Crystal	System	Functional	Kinetic energy of the CuH centre-of-mass motion normal to the surface after 13.99 fs [eV]	Kinetic energy of the CuH centre-of-mass motion normal to the surface after 27.17 fs [eV]	Kinetic energy of the CuH centre-of-mass motion normal to the surface after 40.34 fs [eV]	Kinetic energy of the CuH centre-of-mass motion normal to the surface after 57.94 fs [eV]	Kinetic energy of the CuH centre-of-mass motion normal to the surface after 75.54 fs [eV]	Kinetic energy of the CuH centre-of-mass motion normal to the surface after 102.15 fs [eV]
initially clean Cu(111) with 4.6 H atoms added per nm²	recoil ejection of CuH from the surface, CuH kicked as a unit along the outward surface normal, shared ligands included, bound by 9 Cu-Cu, 1 Cu-H and 2 H-Cu bonds, Cu 0.91 Å below the topmost atom, 0.66 nm² supercell, T = 0 K, one 5.276 eV recoil trajectory	r²SCAN molecular dynamics	4.84	4.50	3.85	2.66	1.79	0.85